| compound | space group | theory | result |
|---|---|---|---|
| ZnPt6Ba2B | R-3m | r2SCAN | 2p orbital population per B atom (occupied states) 2.6; occupied B 2p band center relative to the Fermi level -4.92 eV |
| SnNpTlCl6 | P-31c | r²SCAN+U | 5s orbital population per Sn atom (occupied states) 2.0; Sn 5s-band center vs. VBM (occupied states) -5.07 eV; 5p orbital population per Sn atom (occupied states) 1.2; 3p orbital population per Cl atom (occupied states) 5.4; Cl 3p-band center vs. VBM (occupied states) -3.18 eV |
| SnTiZr2 | P4/mmm | r2SCAN | 4d orbital population per Zr atom (occupied states) 3.2; occupied Zr 4d band center relative to the Fermi level -1.64 eV; 3d orbital population per Ti atom (occupied states) 2.8; occupied Ti 3d band center relative to the Fermi level -1.21 eV; 5s orbital population per Sn atom (occupied states) 1.3; occupied Sn 5s band center relative to the Fermi level -8.19 eV |
| BaGeO3 | C2/c | r2SCAN | 5p orbital population per Ba atom (occupied states) 5.9; Ba 5p-band center vs. VBM (occupied states) -10.65 eV; 4s orbital population per Ge atom (occupied states) 0.5; Ge 4s-band center vs. VBM (occupied states) -6.76 eV; 4p orbital population per Ge atom (occupied states) 1.0; Ge 4p-band center vs. VBM (occupied states) -3.65 eV |